Calculated properties

| compound | symmetry | case | functional | result |
|---|---|---|---|---|
| Ga2LaTi2 | I4/mmm | - | r²SCAN | N(E) within ~0.2 eV of EF 0.795 states/eV per atom; spin polarization ratio near the Fermi energy 7.83 %; largest single-site spin moment (m_max) 0.969 μ_B; Drude plasma energy ħω_p averaged over directions 3.648 eV; ab-plane unscreened plasma frequency 3.240 eV; c-axis Drude plasma frequency 4.350 eV |
| ThCr2Si2-type Co2Si2Sr | - | +0.5% biaxial strain parallel to (001) | GGA-PBEsol | N(E) within ~0.2 eV of EF 0.483 states/eV per atom; strain energy per atom 0.596 meV atom⁻¹; average in-plane stress (σxx + σyy)/2 (tensile > 0) 1.025 GPa |
| Co3Si | P63/mmc | -1.2% strain applied along the [0001] axis | HSE | N(E) within ~0.2 eV of EF 0.475 states/eV per atom; strain energy per atom 2.303 meV atom⁻¹; uniaxial normal stress (compression negative) -5.955 GPa |
| GaGeTa2 | R3m | - | TM | N(E) within ~0.2 eV of EF 0.593 states/eV per atom; average electron speed at the Fermi level 5.155 10⁵ m/s |
| CoN2Ti4Zn | Amm2 | +2.4% (010) biaxial strain, out-of-plane dimension fixed | BEEF-vdW | N(E) within ~0.2 eV of EF 0.647 states/eV per atom |
| AsCu3SSe3 | R3m | under 2 GPa pressure | HSE | N(E) within ~0.2 eV of EF 0.126 states/eV per atom |
| In2PSb | R3m | under 1.5 GPa pressure | r²SCAN | N(E) within ~0.2 eV of EF 0.029 states/eV per atom |
| Hf2S2Se4V | C2 | - | r²SCAN | N(E) within ~0.2 eV of EF 0.318 states/eV per atom; spin polarization ratio near the Fermi energy 75.87 %; largest single-site spin moment (m_max) 1.415 μ_B |